crystal, space group, method, result
orthorhombic Ac2 H1 In1 S5, Cmc21, r2SCAN, mean Bader effective charge QB of In 1.40 e; mean Bader effective charge QB of Ac 2.10 e; mean Bader effective charge QB of H 0.02 e; mean Bader effective charge QB of S -1.13 e
C9H13F6N2O2PRu, P1, r2SCAN+rVV10, mean Bader effective charge QB of N -1.11 e; mean Bader effective charge QB of H 0.22 e; mean Bader effective charge QB of Ru 1.08 e; mean Bader effective charge QB of C 0.19 e; mean Bader effective charge QB of P 3.99 e; mean Bader effective charge QB of O -1.22 e
monoclinic Ge1 In1 La4, C2/c, r2SCAN, mean Bader effective charge QB of La 0.85 e; mean Bader effective charge QB of In -1.79 e; mean Bader effective charge QB of Ge -1.62 e
Mg2Ag2Ga, C2/m, r2SCAN, mean Bader effective charge QB of Mg 1.52 e; mean Bader effective charge QB of Ag -1.11 e; mean Bader effective charge QB of Ga -0.82 e
hexagonal Co1 In1, P6/mmm, r2SCAN, mean Bader effective charge QB of Co -0.20 e; mean Bader effective charge QB of In 0.20 e
orthorhombic Ba3 In8 Pd3, Immm, r2SCAN, mean Bader effective charge QB of Ba 1.23 e; mean Bader effective charge QB of Pd -0.82 e; mean Bader effective charge QB of In -0.15 e
monoclinic Br8 Mg3 Tl2, C2/m, r2SCAN+rVV10, mean Bader effective charge QB of Tl 0.72 e; mean Bader effective charge QB of Mg 1.71 e; mean Bader effective charge QB of Br -0.82 e
monoclinic Ag2 Cr2 Ge1 S6, C2/m, r2SCAN, mean Bader effective charge QB of Ag 0.41 e; mean Bader effective charge QB of Cr 1.42 e; mean Bader effective charge QB of Ge 1.45 e; mean Bader effective charge QB of S -0.85 e
HfCrSi, P4/nmm, r2SCAN, mean Bader effective charge QB of Hf 1.38 e; mean Bader effective charge QB of Cr 0.37 e; mean Bader effective charge QB of Si -1.75 e
MgPtSi, Pnma, r2SCAN, mean Bader effective charge QB of Mg 1.64 e; mean Bader effective charge QB of Pt -2.30 e; mean Bader effective charge QB of Si 0.66 e
CsRb2CrF6, P-1, r2SCAN+U, mean Bader effective charge QB of Cs 0.92 e; mean Bader effective charge QB of Rb 0.91 e; mean Bader effective charge QB of Cr 2.05 e; mean Bader effective charge QB of F -0.80 e
orthorhombic Ga2 La1 Mg1 Pd1, Imm2, r2SCAN, mean Bader effective charge QB of La 1.52 e; mean Bader effective charge QB of Mg 1.49 e; mean Bader effective charge QB of Pd -1.54 e; mean Bader effective charge QB of Ga -0.74 e
monoclinic Ni4 Pd2 Pt3, C2/m, r2SCAN, mean Bader effective charge QB of Ni 0.33 e; mean Bader effective charge QB of Pd -0.14 e; mean Bader effective charge QB of Pt -0.35 e
Pd4Cu5Au2, C2/m, r2SCAN, mean Bader effective charge QB of Pd -0.18 e; mean Bader effective charge QB of Cu 0.29 e; mean Bader effective charge QB of Au -0.37 e
hexagonal In2 Pd1 Zr6, P-62m, r2SCAN, mean Bader effective charge QB of Zr 0.90 e; mean Bader effective charge QB of Pd -2.24 e; mean Bader effective charge QB of In -1.58 e
Ba2HoInSe5, Cmc21, r2SCAN+rVV10, mean Bader effective charge QB of Ba 1.46 e; mean Bader effective charge QB of Ho 1.88 e; mean Bader effective charge QB of In 1.10 e; mean Bader effective charge QB of Se -1.18 e